r2SCAN gives an O atom (bonded to 1 In, 1 Ga and 1 Zn at 1.83 to 2.14 Å) in reduced-density amorphous InGaZnO4 (ρ = 5.53 g cm⁻³) (undefected host, quenched structure no. 1) (remark: such values missed their lab check; a learned potential made the glass) a ¹⁷O C_Q of -3.86 MHz and an EFG tensor asymmetry of 0.74.